the gas-phase abstraction ReF6 + SiCl3 → ReF5 + SiCl3F / PW6B95-D3(BJ)//ωB97X-D3(BJ) (remark: the same calculation in ωB97M-V missed its lab check on transition metals' reaction enthalpies; strong spin-orbit coupling is left out) / ΔH of reaction at 298 K: -260.4 kJ/mol
homogeneous gas-phase ligand exchange Hf(N(CH3)2)4 + SiH2Cl2 → Hf(N(CH3)2)3Cl + SiH2ClN(CH3)2 / PBE0-D3(BJ)//ωB97X-D3(BJ) (remark: not checked against measurements) / ΔH of reaction at 298 K: -95.3 kJ/mol
the gas-phase oxidative addition IrH(CO)3 + HI → IrH2I(CO)3 / ωB97M-V//ωB97X-D3(BJ) (remark: this method missed its lab check on transition metals' reaction enthalpies; the path may end in a higher isomer of the product) / ΔH of reaction at 298 K: -141.3 kJ/mol / ΔG of reaction at 100 °C and 1 bar: -83.4 kJ/mol / ΔG of reaction at 200 °C and 1 bar: -67.2 kJ/mol / ΔG of reaction at 300 °C and 1 bar: -51.0 kJ/mol / ΔG of reaction at 400 °C and 1 bar: -34.9 kJ/mol
the gas-phase oxidative addition Rh(EtCp)(CO) + SiH2Cl2 → RhH(SiHCl2)(EtCp)(CO) / PW6B95-D3(BJ)//ωB97X-D3(BJ) (remark: the same calculation in ωB97M-V missed its lab check on transition metals' reaction enthalpies) / ΔH of reaction at 298 K: -220.8 kJ/mol
protonolysis reaction GeH4(g) + CH3CH2OH(g) → GeH3OCH2CH3(g) + H2(g) / PW6B95-D3(BJ)//ωB97X-D3(BJ) / ΔH of reaction at 298 K: -13.0 kJ/mol
the gas-phase protolysis VOCl3 + HCOOH → VO(HCOO)Cl2 + HCl / r2SCAN-D4//ωB97X-D3(BJ) (remark: the same calculation in ωB97M-V missed its lab check on transition metals' reaction enthalpies) / ΔH of reaction at 298 K: 18.8 kJ/mol
MoO2Cl2 + GeH2 → MoO2(GeH2Cl)Cl (insertion, gas phase) / CCSD(T)//ωB97X-D3(BJ) (remark: the same calculation in ωB97M-V missed its lab check on transition metals' reaction enthalpies) / ΔH of reaction at 298 K: -136.1 kJ/mol
the gas-phase protolysis MoH2Cp2 + HBr → MoHCp2Br + H2 / r2SCAN-D4//ωB97X-D3(BJ) (remark: the same calculation in ωB97M-V missed its lab check on transition metals' reaction enthalpies) / ΔH of reaction at 298 K: -68.5 kJ/mol
the gas-phase ligand exchange Cu(iPr-amd) + Al(N(CH3)2)3 → Cu(N(CH3)2) + Al(N(CH3)2)2(iPr-amd), iPr-amd: N,N'-diisopropylacetamidinate / PW6B95-D3(BJ)//ωB97X-D3(BJ) (remark: not checked against measurements) / ΔH of reaction at 298 K: -25.2 kJ/mol
gas-phase oxidative addition Rh(EtCp)(CO) + CH3OH → RhH(CH3O)(EtCp)(CO) / r2SCAN-D4//ωB97X-D3(BJ) (remark: the same calculation in ωB97M-V missed its lab check on transition metals' reaction enthalpies) / ΔH of reaction at 298 K: -91.2 kJ/mol
gas-phase reaction (EtCp)Rh(CO)₂ + PH3 → Rh(PH2)(CO)2 + EtCpH, EtCpH: 1-ethylcyclopentadiene / ωB97M-V//ωB97X-D3(BJ) (remark: this method missed its lab check on transition metals' reaction enthalpies) / ΔH of reaction at 298 K: 145.6 kJ/mol / ΔG of reaction at 100 °C and 1 bar: 129.1 kJ/mol / ΔG of reaction at 200 °C and 1 bar: 124.3 kJ/mol / ΔG of reaction at 300 °C and 1 bar: 119.5 kJ/mol / ΔG of reaction at 400 °C and 1 bar: 114.7 kJ/mol
protonolysis reaction WCl5(g) + PH3(g) → W(PH2)Cl4(g) + HCl(g) / r2SCAN-D4//ωB97X-D3(BJ) (remark: the same calculation in ωB97M-V missed its lab check on transition metals' reaction enthalpies; strong spin-orbit coupling is left out) / ΔH of reaction at 298 K: 31.4 kJ/mol
gas-phase ligand exchange SiH2(CH3)(N(CH3)2) + AlH3 → SiH3N(CH3)2 + AlH2(CH3) / ωB97M-V//ωB97X-D3(BJ) (remark: not checked against measurements) / ΔH of reaction at 298 K: 2.8 kJ/mol / ΔG of reaction at 100 °C and 1 bar: -8.3 kJ/mol / ΔG of reaction at 200 °C and 1 bar: -11.3 kJ/mol / ΔG of reaction at 300 °C and 1 bar: -14.3 kJ/mol / ΔG of reaction at 400 °C and 1 bar: -17.3 kJ/mol
WO2Cl2 + Si2Cl6 → WO2(SiCl3)Cl + SiCl4 (silylation, gas phase) / CCSD(T)//ωB97X-D3(BJ) (remark: not checked against measurements) / ΔH of reaction at 298 K: 29.1 kJ/mol
bimolecular gas-phase exchange MoF6 + GeH4 → MoHF5 + GeH3F / ωB97M-V//ωB97X-D3(BJ) (remark: not checked against measurements) / ΔH of reaction at 298 K: 57.6 kJ/mol / ΔG of reaction at 100 °C and 1 bar: 43.8 kJ/mol / ΔG of reaction at 200 °C and 1 bar: 40.2 kJ/mol / ΔG of reaction at 300 °C and 1 bar: 36.6 kJ/mol / ΔG of reaction at 400 °C and 1 bar: 33.1 kJ/mol
the gas-phase ligand exchange BCl(CH3)2 + Al(CH3)3 → B(CH3)3 + Al(CH3)2Cl / PW6B95-D3(BJ)//ωB97X-D3(BJ) (remark: not checked against measurements) / ΔH of reaction at 298 K: -75.7 kJ/mol
BBr3 + GeH2 → BBr2GeH2Br (insertion, gas phase) / ωB97M-V//ωB97X-D3(BJ) / ΔH of reaction at 298 K: -162.3 kJ/mol / ΔG of reaction at 100 °C and 1 bar: -107.8 kJ/mol / ΔG of reaction at 200 °C and 1 bar: -92.4 kJ/mol / ΔG of reaction at 300 °C and 1 bar: -77.1 kJ/mol / ΔG of reaction at 400 °C and 1 bar: -61.8 kJ/mol
gas-phase ligand exchange GeH4 + Al(N(CH3)2)3 → GeH3N(CH3)2 + AlH(N(CH3)2)2 / ωB97M-V//ωB97X-D3(BJ) (remark: not checked against measurements) / ΔH of reaction at 298 K: 78.0 kJ/mol / ΔG of reaction at 100 °C and 1 bar: 61.2 kJ/mol / ΔG of reaction at 200 °C and 1 bar: 56.2 kJ/mol / ΔG of reaction at 300 °C and 1 bar: 51.1 kJ/mol / ΔG of reaction at 400 °C and 1 bar: 45.9 kJ/mol
gas-phase ligand exchange Ni(acac)2 + Si2H6 → NiH(acac) + CH3C(O)CHC(CH3)OSiH2SiH3, acac: acetylacetonate / PBE0-D3(BJ)//ωB97X-D3(BJ) (remark: not checked against measurements; a ground state's spin is unsure) / ΔH of reaction at 298 K: 140.6 kJ/mol
Al(CH3)3 + Si2Cl6 → Al(SiCl3)(CH3)2 + SiCl3CH3 (silylation, gas phase) / r2SCAN-D4//ωB97X-D3(BJ) (remark: not checked against measurements) / ΔH of reaction at 298 K: -34.6 kJ/mol
gas-phase protolysis Pt(MeCp)(CH3)3 + CH3CH2OH → Pt(CH3CH2O)(MeCp)(CH3)2 + CH4 / PBE0-D3(BJ)//ωB97X-D3(BJ) (remark: the same calculation in ωB97M-V missed its lab check on transition metals' reaction enthalpies) / ΔH of reaction at 298 K: 22.8 kJ/mol
gas-phase reaction HfCpCl3 + B(OH)(OSiH3)2 → Hf(OB(OSiH3)2)Cl3 + CpH, second reactant: a molecular model of boron's hydroxyl; surface modeled: silica / PBE0-D3(BJ)//ωB97X-D3(BJ) (remark: not checked against measurements; the new group bends back onto the metal, which a surface may not allow) / ΔH of reaction at 298 K: 24.3 kJ/mol
bimolecular gas-phase exchange WHCl5 + SiH4 → WH2Cl4 + SiH3Cl / PBE0-D3(BJ)//ωB97X-D3(BJ) (remark: not checked against measurements) / ΔH of reaction at 298 K: -50.4 kJ/mol
the gas-phase protolysis RhCl(CO)2 + CH3SH → Rh(CH3S)(CO)2 + HCl / r2SCAN-D4//ωB97X-D3(BJ) (remark: the same calculation in ωB97M-V missed its lab check on transition metals' reaction enthalpies) / ΔH of reaction at 298 K: 1.9 kJ/mol